Computed values

monoclinic HfO2, defect pair of niobium replacing hafnium and tin replacing hafnium
functional: HSE06
spin magnetic moment in the +1 charge state: 0 Bohr magnetons
spin magnetic moment in the 0 charge state: 1 Bohr magnetons
spin magnetic moment in the -2 charge state: 1 Bohr magnetons
spin magnetic moment in the -3 charge state: 2 Bohr magnetons

α-Al2O3 (R-3c, rhombohedral), defect pair of carbon replacing oxygen and carbon replacing oxygen
functional: HSE06
remark: a level of C_O–C_O may be missing
spin magnetic moment in the +2 charge state: 0 Bohr magnetons
spin magnetic moment in the +1 charge state: 1 Bohr magnetons
spin magnetic moment in the 0 charge state: 2 Bohr magnetons
spin magnetic moment in the -1 charge state: 1 Bohr magnetons
spin magnetic moment in the -2 charge state: 0 Bohr magnetons

α-quartz SiO2 (P3221, trigonal), defect pair of carbon replacing silicon and copper at an interstitial site
functional: HSE06
remark: C_Si–Cu_i(-2) can rearrange into a lower defect; the host may rearrange around C_Si–Cu_i(-2); some electrons of C_Si–Cu_i(-2) may be the host's own; C_Si–Cu_i can rearrange into a lower defect
spin magnetic moment in the -2 charge state: 1 Bohr magnetons

4H-SiC, defect pair of chlorine replacing carbon and a carbon vacancy
functional: HSE06
remark: Cl_C–v_C(0) has rearranged away from the named sites
spin magnetic moment in the 0 charge state: 1 Bohr magnetons